Computed values

| Compound | Case | Method | Remark | Result |
|---|---|---|---|---|
| threefold-coordinated Ge atom with one dangling bond and three Ge neighbours, near the interface between HfO<sub>2</sub> and Ge(001) | 0.6 Å into the Ge from interface 1, the upper (001) face of Ge against HfO2, total charge 0, reaction: Ge-H → H in one of that atom's back bonds | HSE | one path at one site in one model; the bonds that change differ from those named; the reactants have a lower arrangement; not checked against measurements | energy of the initial state relative to the neutral passivated site alone 0.08 eV |
| an As dangling bond (backed by two Ga and one Al) near the interface of Al2O3 on As-terminated GaAs(001) | 1.0 Å into the GaAs from interface 2, the lower As-terminated (001) face of GaAs against Al2O3, total charge 0, reaction: As-H → bare As + H on a nearby anion | r²SCAN | one path at one site in one model; not checked against measurements | energy of the initial state relative to the neutral passivated site alone 0.02 eV; energy of the transition state relative to the neutral passivated site alone 1.83 eV; energy of the final state relative to the neutral passivated site alone 1.37 eV |